DFT results

* TiMnInS₃ (space group Cmcm), neutral sulfur on the titanium site (STi), 36-atom cell: DFT-r2SCAN (remark: not the ground state; doubtful) mean outward NN displacement Δr around the defect 0.088 Å, largest displacement of a host atom 0.461 Å
* Zn₃Hg₂Cd₂Te₇ (space group Cm), neutral missing cadmium atom (VCd) (site 1 of 2), 42-atom cell: DFT-r2SCAN mean outward NN displacement Δr around the defect -0.273 Å, largest displacement of a host atom 0.305 Å
* CrV₄Ti (space group C2/m), neutral missing titanium atom (Va_Ti), 24-atom cell: DFT-r2SCAN mean outward NN displacement Δr around the defect -0.088 Å, largest displacement of a host atom 0.242 Å
* Cu₈PdSc₃ (space group P3m1), neutral missing scandium atom (VSc) (next to 12 Cu, 3 Pd and 1 Sc), 36-atom cell: DFT-r2SCAN mean outward NN displacement Δr around the defect -0.010 Å, largest displacement of a host atom 0.180 Å